Calculated properties

monoclinic Ti2Al2C3 in C2/m
functional: MACE-MPA-0 (machine-learned potential)
remark: without LO-TO splitting
maximum zone-center phonon frequency (no LO-TO splitting): 730 1/cm

double perovskite NaLa2TaO6
functional: GGA-PBEsol
cell volume per atom: 14 Å^3/atom